Simulation summary

underdense amorphous InGaZnO₄ of density 5.24 g/cm³, nearest metal to an H on metal at interstitial H (charge -1)
functional: HSE06 on r2SCAN geometries
remark: such values missed their lab check; a learned potential made the glass; some sites aren't minima in HSE06; some sites include a lasting rearrangement of the glass; most sites probably have a lower form
mean absolute ⁶⁷Zn quadrupolar coupling constant C_Q over 12 sites where that atom is Zn: 21.8 MHz
lowest absolute value of C_Q(⁶⁷Zn) across 12 Zn-occupied sites: 9.2 MHz
max abs(C_Q) of ⁶⁷Zn over 12 sites where the atom is Zn: 38.9 MHz
spread (1 s.d.) in the absolute value of the nuclear quadrupole coupling constant C_Q of ⁶⁷Zn among 12 sites where the atom is zinc: 9.2 MHz